Simulation summary

formula, space group, system, functional, result
trigonal ordered CuS0.5Se0.5, "P3m1, no. 156", (0001)-plane biaxial strain: -0.75%, PBEsol, lattice constant a 3.778 Å; lattice constant c 16.91 Å; density 5.675 g/cm³; mean distance to the nearest neighbour 2.265 Å; shortest distance from S to its first shell of neighbours 2.116 Å; longest distance from S to its first shell of neighbours 2.292 Å
cesium silver bismuth chloride double perovskite, "Fm-3m, no. 225", (111)-plane biaxial strain: -1.2%, GLLB-SC, hole mass (harmonic mean over directions) 0.470 m_e